AlBP2 (P3m1, no. 156)
functional: PBEsol
lowest optical phonon at the zone centre (negative if imaginary): 119.8 cm⁻¹

Al3LaO6 (P3m1, no. 156)
functional: MACE-MPA-0 (machine-learned potential)
volume: 12.1 Å³/atom

Mg2ZnO3 (C2/m), -1% biaxial strain in the (001) plane
functional: rigid-ion Morse (force field)
volume: 9.2 Å³/atom

ordered Cs0.5Li0.5Cl0.5Br0.5 (R3m, no. 160), at a pressure of 1 GPa
functional: WC
calculated band gap: 4.14 eV

NbHfO4 (P-4m2, no. 115), at a pressure of 10 GPa
functional: PBEsol
lattice constant a: 3.502 Å
lattice constant c: 4.938 Å
density: 9.198 g/cm³
mean distance to the nearest neighbour: 2.045 Å
shortest distance from Hf to its first shell of neighbours: 2.055 Å
longest distance from Hf to its first shell of neighbours: 2.262 Å

ordered ScIn0.5Al0.5O3 (R3, no. 146), biaxially strained by +2% in the (0001) plane, cell otherwise fixed
functional: PBEsol
remark: doubtful: two programs disagree under PBEsol
energy relative to the unstrained cell: 12.54 meV/atom

Ir2Co (P-3m1, no. 164), +3% (0001) biaxial strain
functional: PBEsol
volume: 13.6 Å³/atom

cubic perovskite lead titanate, relaxed from Pmmm
functional: PBEsol
energy relative to the P4mm structure: 18.23 meV/atom